Relaxed structures from a DFT study of the Ga vacancy at the Ga core of the Lomer edge dislocation in GaAs (F-43m)

They can include metastable forms and reference structures, such as a clean host or a free molecule. Learned potentials proposed many of the starting structures, and made any amorphous part.

The defect in the dipole's cell (As280Ga279, charge +3), relaxed in r2SCAN:
559
Lattice="19.9079 -20.1493 -2.0116 19.9108 20.1493 1.9971 0 0 16.0337" pbc="T T T"
Ga 19.942 -17.997 -0.002
As 22.038 -16.553 -0.005
As 18.07 -16.503 -0.001
Ga 24.434 -12.275 -0.011
Ga 20.44 -12.24 -0.006
Ga 16.549 -12.137 0.004
Ga 12.636 -11.974 0.007
As 26.514 -10.881 -0.018
As 22.456 -10.809 -0.011
As 10.619 -10.666 0.01
As 14.641 -10.671 0.008
As 18.53 -10.743 -0.004
Ga 8.626 -6.688 0.008
Ga 12.635 -6.703 0.022
Ga 16.511 -6.556 -0.003
Ga 20.39 -6.485 -0.01
Ga 24.392 -6.47 -0.014
Ga 28.475 -6.379 -0.017
Ga 32.579 -6.382 -0.019
As 10.636 -5.397 0.025
As 6.713 -5.245 0.028
As 14.504 -5.212 0.003
As 18.376 -5.047 -0.012
As 22.332 -5.03 -0.012
As 26.366 -4.975 -0.014
As 34.689 -4.98 -0.016
As 30.528 -4.856 -0.015
Ga 12.497 -1.59 -0.004
Ga 8.755 -1.431 0.048
Ga 15.78 -0.857 -0.047
Ga 5.445 -0.839 0.01
Ga 19.729 -0.753 -0.017
Ga 1.502 -0.749 0.003
Ga 23.746 -0.7 -0.012
Ga 37.308 -0.7 -0.012
Ga 27.83 -0.619 -0.01
Ga 33.226 -0.619 -0.01
As 19.544 -19.399 2
Ga 18.288 -15.086 2.004
Ga 22.252 -15.127 1.999
As 20.323 -13.659 2.001
As 24.343 -13.729 1.992
As 16.474 -13.506 2.011
Ga 18.537 -9.354 2.002
Ga 22.466 -9.367 1.993
Ga 26.508 -9.39 1.987
Ga 10.619 -9.334 2.018
Ga 14.641 -9.336 2.018
As 8.615 -8.007 2.025
As 12.631 -8.022 2.031
As 16.581 -7.923 2.005
As 20.482 -7.902 1.995
As 24.473 -7.929 1.99
As 28.517 -7.877 1.986
Ga 10.633 -4.103 2.024
Ga 6.796 -3.888 2.033
Ga 14.445 -3.902 2.036
Ga 18.196 -3.642 1.99
Ga 22.153 -3.602 1.992
Ga 26.235 -3.521 1.991
Ga 34.822 -3.524 1.99
Ga 30.529 -3.363 1.99
As 5.098 -2.219 2.022
As 16.137 -2.226 1.982
As 20.068 -2.151 1.991
As 24.073 -2.117 1.992
As 36.983 -2.118 1.992
As 28.233 -2.022 1.993
As 32.826 -2.023 1.993
Ga 13.025 1.926 1.985
Ga 4.049 2.116 2.017
Ga 17.186 2.093 1.982
Ga 21.203 2.147 1.99
Ga 25.137 2.209 1.996
Ga 35.92 2.211 1.996
Ga 28.796 2.688 1.998
Ga 32.261 2.688 2.003
As 10.613 3.127 1.987
As 6.242 3.485 2.003
As 14.981 3.452 1.965
As 19.1 3.581 1.983
As 23.076 3.644 1.996
As 26.773 3.941 2
As 34.282 3.941 2.003
As 30.528 4.286 2.003
Ga 8.603 7.731 1.99
Ga 12.628 7.715 1.976
Ga 16.688 7.834 1.962
Ga 20.696 7.89 1.987
Ga 24.599 8.011 1.998
Ga 28.514 8.174 2.004
As 10.619 9.242 1.985
As 14.625 9.252 1.979
As 18.671 9.309 1.978
As 22.605 9.39 1.995
As 26.509 9.48 2.005
Ga 24.613 13.564 2.009
Ga 16.75 13.669 1.992
Ga 20.747 13.653 1.996
As 18.81 15.113 1.996
As 22.766 15.097 2.002
As 8.814 -2.568 2.118
As 12.439 -2.577 2.144
Ga 8.205 1.963 2.058
Ga 19.943 -17.997 4.003
As 22.037 -16.554 4.001
As 18.07 -16.505 4.005
Ga 24.435 -12.276 3.996
Ga 20.437 -12.237 4.006
Ga 16.546 -12.132 4.018
Ga 12.634 -11.969 4.021
As 26.513 -10.88 3.992
As 22.456 -10.811 3.997
As 10.618 -10.658 4.031
As 14.638 -10.663 4.03
As 18.526 -10.737 4.014
Ga 8.636 -6.678 4.04
Ga 12.609 -6.679 4.032
Ga 16.525 -6.573 4.021
Ga 20.392 -6.482 3.997
Ga 24.394 -6.47 3.994
Ga 28.477 -6.379 3.991
Ga 32.581 -6.382 3.989
As 6.725 -5.231 4.039
As 14.522 -5.239 4.043
As 18.377 -5.045 3.996
As 22.335 -5.03 3.996
As 26.368 -4.975 3.994
As 34.69 -4.98 3.993
As 30.53 -4.856 3.993
Ga 5.523 -0.809 4.02
Ga 15.718 -0.826 3.978
Ga 1.52 -0.742 4.011
Ga 19.719 -0.745 3.992
Ga 23.746 -0.699 3.996
Ga 37.313 -0.699 3.996
Ga 27.831 -0.619 3.997
Ga 33.228 -0.619 3.997
As 7.728 0.545 4.017
As 13.514 0.543 3.961
As 3.66 0.707 4.011
As 17.576 0.697 3.984
As 21.603 0.749 3.993
As 25.634 0.821 3.999
As 35.426 0.822 3.998
As 29.286 1.35 4.001
As 31.772 1.35 4.005
Ga 10.612 4.667 3.995
Ga 6.401 4.933 4.006
Ga 14.828 4.921 3.968
Ga 18.89 5.005 3.986
Ga 22.862 5.061 4.001
Ga 26.686 5.313 4.005
Ga 34.373 5.314 4.007
Ga 30.53 5.585 4.008
As 8.579 6.227 3.994
As 12.651 6.217 3.984
As 16.797 6.403 3.978
As 20.818 6.475 3.994
As 24.675 6.646 4.009
As 28.521 6.849 4.012
As 32.538 6.85 4.012
Ga 10.62 10.748 3.993
Ga 14.635 10.744 3.99
Ga 18.667 10.755 3.991
Ga 22.599 10.777 4.003
Ga 26.518 10.819 4.013
As 16.67 12.207 3.995
As 20.654 12.229 3.999
As 24.557 12.208 4.014
As 12.631 12.268 3.995
Ga 18.992 16.543 4.002
Ga 22.947 16.505 4.007
As 21.078 17.999 4.005
As 10.62 -5.364 4.067
Ga 9.409 -1.169 4.079
Ga 11.839 -1.165 4.085
Ga 13.051 1.959 5.934
As 19.546 -19.399 6.007
Ga 18.29 -15.09 6.01
Ga 22.253 -15.129 6.005
As 20.324 -13.663 6.008
As 24.343 -13.729 6
As 16.476 -13.513 6.017
Ga 22.466 -9.369 6
Ga 26.507 -9.389 5.996
Ga 10.623 -9.318 6.038
Ga 14.63 -9.316 6.035
Ga 18.531 -9.347 6.024
As 16.573 -7.909 6.042
As 20.483 -7.904 6
As 24.472 -7.929 5.999
As 28.517 -7.875 5.996
Ga 14.414 -3.851 6.029
Ga 6.835 -3.841 6.026
Ga 18.196 -3.632 5.993
Ga 22.155 -3.6 5.999
Ga 26.236 -3.521 5.999
Ga 34.824 -3.524 5.998
Ga 30.53 -3.362 5.998
As 8.799 -2.503 6.038
As 12.46 -2.503 6.043
As 5.104 -2.21 6.014
As 16.143 -2.217 5.978
As 20.073 -2.148 5.996
As 24.075 -2.117 6
As 36.985 -2.118 5.999
As 28.234 -2.022 6.001
As 32.827 -2.023 6
Ga 8.184 1.952 6.004
Ga 4.046 2.115 6.012
Ga 17.194 2.103 5.984
Ga 21.206 2.148 5.997
Ga 25.139 2.208 6.004
Ga 35.921 2.21 6.002
Ga 28.797 2.686 6.005
Ga 32.262 2.686 6.01
As 10.615 3.122 5.981
As 6.235 3.485 6.007
As 15.004 3.477 5.968
As 19.109 3.585 5.991
As 23.079 3.643 6.002
As 26.775 3.939 6.007
As 34.283 3.94 6.009
As 30.53 4.284 6.009
Ga 8.602 7.733 6
Ga 12.632 7.722 5.994
Ga 16.697 7.845 5.997
Ga 20.7 7.89 6.002
Ga 24.61 8.023 6.017
Ga 28.516 8.178 6.019
As 10.619 9.244 5.998
As 14.629 9.256 5.996
As 18.679 9.316 6.002
As 22.609 9.392 6.009
As 26.521 9.498 6.033
Ga 24.628 13.58 6.015
Ga 16.753 13.669 6.001
Ga 20.751 13.655 6.004
As 18.813 15.114 6.005
As 22.77 15.1 6.011
As 8.639 -7.964 6.076
As 12.624 -7.989 6.052
Ga 10.634 -4.007 6.066
As 13.526 0.562 7.897
Ga 19.944 -17.999 8.01
As 22.039 -16.555 8.009
As 18.071 -16.506 8.014
Ga 24.435 -12.276 8.004
Ga 20.441 -12.241 8.013
Ga 16.549 -12.138 8.021
Ga 12.635 -11.977 8.026
As 26.513 -10.88 8
As 22.457 -10.81 8.006
As 10.619 -10.669 8.032
As 14.64 -10.673 8.027
As 18.531 -10.745 8.022
Ga 16.496 -6.524 8.046
Ga 20.395 -6.488 8.001
Ga 24.393 -6.469 8.003
Ga 28.476 -6.377 8
Ga 32.581 -6.38 7.998
As 6.728 -5.221 8.017
As 18.386 -5.048 7.992
As 22.334 -5.029 8.004
As 26.368 -4.975 8.003
As 34.691 -4.979 8.001
As 30.53 -4.855 8.002
Ga 11.876 -1.18 8.03
Ga 9.44 -1.141 7.979
Ga 5.531 -0.805 8.006
Ga 15.722 -0.819 7.967
Ga 1.522 -0.741 8.015
Ga 19.722 -0.746 7.999
Ga 23.747 -0.699 8.004
Ga 37.314 -0.699 8.003
Ga 27.831 -0.62 8.006
Ga 33.229 -0.619 8.005
As 7.733 0.553 8
As 3.663 0.707 8.015
As 17.583 0.7 7.985
As 21.605 0.748 8
As 25.635 0.821 8.007
As 35.426 0.822 8.005
As 29.287 1.349 8.009
As 31.772 1.349 8.013
Ga 10.614 4.651 7.988
Ga 6.401 4.932 8.008
Ga 14.81 4.88 7.996
Ga 18.883 4.998 8
Ga 22.856 5.055 8.007
Ga 26.683 5.308 8.013
Ga 34.374 5.31 8.014
Ga 30.529 5.58 8.015
As 8.581 6.221 8.001
As 12.649 6.207 7.996
As 16.781 6.381 8.005
As 20.812 6.469 8.006
As 24.671 6.637 8.013
As 28.52 6.841 8.018
As 32.537 6.843 8.017
Ga 14.637 10.748 8.002
Ga 10.62 10.75 8.003
Ga 18.675 10.765 8.006
Ga 22.607 10.783 8.012
Ga 26.54 10.848 8.043
As 16.673 12.21 8.006
As 20.662 12.236 8.01
As 24.565 12.215 8.019
As 12.632 12.27 8.005
Ga 18.997 16.546 8.009
Ga 22.959 16.518 8.011
As 21.081 18.001 8.011
Ga 8.692 -6.593 8.084
Ga 12.607 -6.636 8.055
As 10.683 -5.229 8.146
As 14.49 -5.162 8.064
As 8.798 -2.525 9.948
As 19.538 -19.397 10.016
Ga 18.29 -15.091 10.018
Ga 22.254 -15.131 10.013
As 20.325 -13.665 10.017
As 24.343 -13.731 10.009
As 16.476 -13.514 10.024
Ga 22.466 -9.368 10.01
Ga 26.507 -9.39 10.004
Ga 30.526 -9.399 9.998
Ga 10.626 -9.33 10.035
Ga 14.638 -9.33 10.028
Ga 18.534 -9.348 10.023
As 8.625 -7.997 10.039
As 12.633 -8.012 10.032
As 16.576 -7.914 10.032
As 20.482 -7.902 10.01
As 24.472 -7.929 10.007
As 28.516 -7.875 10.003
Ga 6.806 -3.878 10.018
Ga 18.222 -3.657 9.992
Ga 22.159 -3.6 10.008
Ga 26.237 -3.52 10.007
Ga 34.823 -3.523 10.006
Ga 30.53 -3.362 10.007
As 5.106 -2.211 10.008
As 16.196 -2.231 9.958
As 20.079 -2.15 10.003
As 24.077 -2.116 10.008
As 36.985 -2.118 10.007
As 28.234 -2.021 10.01
As 32.827 -2.022 10.009
Ga 13.055 1.809 9.953
Ga 8.217 1.975 9.951
Ga 4.05 2.116 10.009
Ga 17.186 2.081 9.995
Ga 21.2 2.142 10.005
Ga 25.135 2.206 10.012
Ga 35.921 2.209 10.01
Ga 28.795 2.685 10.013
Ga 32.261 2.684 10.019
As 10.624 3.101 9.982
As 14.975 3.406 10.008
As 6.242 3.484 10.013
As 19.098 3.573 10.004
As 23.073 3.639 10.011
As 26.773 3.936 10.015
As 34.283 3.937 10.017
As 30.528 4.282 10.018
Ga 8.601 7.731 10.003
Ga 12.628 7.716 10
Ga 16.695 7.843 10.004
Ga 20.697 7.89 10.009
Ga 24.6 8.013 10.018
Ga 28.516 8.171 10.023
As 10.618 9.243 10.006
As 14.626 9.254 10.005
As 18.677 9.316 10.009
As 22.607 9.39 10.014
As 26.513 9.48 10.027
Ga 24.635 13.582 10.019
Ga 16.755 13.672 10.01
Ga 20.758 13.661 10.013
As 18.816 15.116 10.012
As 22.778 15.105 10.013
Ga 14.365 -3.742 10.055
Ga 10.74 -3.864 10.212
As 12.508 -2.176 10.196
As 13.336 0.091 11.764
Ga 19.941 -17.999 12.021
As 22.037 -16.554 12.019
As 18.069 -16.505 12.023
Ga 24.436 -12.277 12.013
Ga 20.441 -12.241 12.02
Ga 16.55 -12.139 12.027
Ga 12.637 -11.978 12.031
As 26.513 -10.882 12.008
As 22.457 -10.811 12.014
As 10.619 -10.671 12.035
As 14.642 -10.674 12.03
As 18.531 -10.744 12.024
Ga 8.642 -6.663 12.039
Ga 12.641 -6.673 12.029
Ga 16.497 -6.533 12.027
Ga 20.391 -6.485 12.014
Ga 24.393 -6.47 12.011
Ga 28.475 -6.378 12.008
Ga 32.579 -6.38 12.006
As 6.716 -5.239 12.019
As 14.499 -5.168 12.03
As 18.38 -5.046 12.009
As 22.333 -5.03 12.012
As 26.367 -4.975 12.011
As 34.689 -4.978 12.009
As 30.528 -4.855 12.01
Ga 8.765 -1.406 12.025
Ga 15.707 -0.899 11.955
Ga 5.451 -0.829 12.017
Ga 19.7 -0.756 12.007
Ga 1.504 -0.748 12.025
Ga 23.737 -0.701 12.013
Ga 37.308 -0.7 12.012
Ga 27.827 -0.62 12.015
Ga 33.226 -0.62 12.014
As 3.634 0.724 12.024
As 7.672 0.657 12.015
As 17.539 0.673 11.996
As 21.586 0.742 12.01
As 25.627 0.82 12.017
As 35.423 0.823 12.014
As 29.283 1.349 12.018
As 31.769 1.348 12.022
Ga 10.6 4.643 11.979
Ga 6.403 4.934 12.013
Ga 14.808 4.869 11.994
Ga 18.879 4.996 12.005
Ga 22.852 5.053 12.015
Ga 26.681 5.307 12.02
Ga 34.374 5.308 12.022
Ga 30.528 5.579 12.023
As 8.58 6.222 12.007
As 12.644 6.196 11.999
As 16.775 6.375 12.004
As 20.808 6.467 12.013
As 24.667 6.634 12.019
As 28.518 6.839 12.026
As 32.537 6.84 12.025
Ga 14.634 10.748 12.008
Ga 18.673 10.765 12.012
Ga 22.601 10.78 12.017
Ga 26.524 10.828 12.027
As 16.671 12.21 12.013
As 20.66 12.236 12.015
As 24.56 12.211 12.018
As 12.63 12.27 12.012
Ga 18.996 16.546 12.017
Ga 22.955 16.512 12.016
As 21.082 18.001 12.016
As 10.649 -5.353 12.076
As 12.416 -2.348 13.804
Ga 12.941 1.684 13.851
As 14.91 3.328 13.931
As 19.537 -19.396 14.026
Ga 18.29 -15.09 14.028
Ga 22.253 -15.13 14.024
As 20.325 -13.664 14.024
As 24.342 -13.729 14.02
As 16.476 -13.512 14.033
Ga 22.466 -9.367 14.018
Ga 26.507 -9.39 14.012
Ga 30.526 -9.4 14.006
Ga 10.628 -9.332 14.037
Ga 14.641 -9.334 14.035
Ga 18.534 -9.349 14.025
As 8.616 -8.012 14.035
As 12.637 -8.013 14.035
As 16.577 -7.916 14.024
As 20.482 -7.902 14.02
As 24.472 -7.929 14.015
As 28.516 -7.875 14.011
Ga 6.757 -3.928 14.042
Ga 18.19 -3.649 14.014
Ga 22.15 -3.602 14.016
Ga 26.233 -3.521 14.016
Ga 34.821 -3.524 14.015
Ga 30.528 -3.362 14.015
As 8.829 -2.663 14.049
As 16.132 -2.25 13.988
As 5.094 -2.223 14.029
As 20.062 -2.154 14.013
As 24.07 -2.117 14.017
As 36.982 -2.118 14.017
As 28.231 -2.021 14.018
As 32.825 -2.022 14.018
Ga 8.213 1.998 14.02
Ga 4.048 2.118 14.03
Ga 17.164 2.072 13.988
Ga 21.192 2.141 14.012
Ga 25.131 2.206 14.021
Ga 35.92 2.209 14.02
Ga 28.793 2.686 14.023
Ga 32.259 2.685 14.027
As 10.595 3.097 13.986
As 6.235 3.494 14.028
As 19.082 3.566 14.004
As 23.066 3.638 14.018
As 26.769 3.937 14.024
As 34.281 3.938 14.027
As 30.526 4.282 14.027
Ga 8.602 7.73 14.012
Ga 12.624 7.713 13.999
Ga 16.693 7.84 14.003
Ga 20.695 7.89 14.015
Ga 24.598 8.01 14.022
Ga 28.514 8.171 14.029
As 10.617 9.242 14.012
As 14.623 9.251 14.009
As 18.674 9.314 14.013
As 22.605 9.39 14.021
As 26.509 9.478 14.026
Ga 24.616 13.568 14.023
Ga 16.752 13.671 14.017
Ga 20.751 13.657 14.019
As 18.812 15.115 14.02
As 22.77 15.101 14.019
Ga 10.786 -4.056 14.086
Ga 14.329 -3.82 14.051
As 13.529 0.545 15.988
As 7.675 0.641 16.038
As 3.635 0.722 16.038
As 17.594 0.702 16.009
As 21.605 0.749 16.019
As 25.633 0.822 16.025
As 35.423 0.823 16.024
As 29.285 1.35 16.027
As 31.77 1.35 16.032
Ga 10.608 4.646 16.006
Ga 14.78 4.836 15.961
Ga 6.402 4.936 16.034
Ga 18.874 4.992 16.006
Ga 22.85 5.053 16.022
Ga 26.68 5.308 16.029
Ga 34.374 5.309 16.031
Ga 30.528 5.581 16.032
As 8.58 6.22 16.015
As 12.641 6.196 15.999
As 16.758 6.354 15.984
As 20.804 6.465 16.016
As 24.665 6.636 16.027
As 28.517 6.841 16.034
As 32.537 6.843 16.034
Ga 14.633 10.747 16.013
Ga 18.672 10.764 16.016
Ga 22.6 10.78 16.025
Ga 26.516 10.817 16.03
As 16.67 12.209 16.019
As 20.658 12.235 16.022
As 24.559 12.211 16.031
As 12.63 12.27 16.019
Ga 18.99 16.542 16.026
Ga 22.939 16.498 16.028
As 21.075 17.998 16.028
